DFT results

C vacancy near the interface of SiO2 on 4H-SiC(11-20), 2.2 Å past interface 2 into 4H-SiC, position bonded to 4 silicon atoms by HSE06 (remark: one site in one model; the defect moves or rebonds away from this site; this method missed its lab check) -> vertical transition level for charge +1 to 0 above the VBM of 4H-SiC 2.28 eV, lattice relaxation energy following the vertical +1 → 0 transition 0.63 eV, vertical transition level for charge 0 to +1 above the VBM of 4H-SiC 1.03 eV, lattice relaxation energy following the vertical 0 → +1 transition 0.63 eV, configuration coordinate displacement ΔQ for the +1/0 transition 2.0 amu^½ Å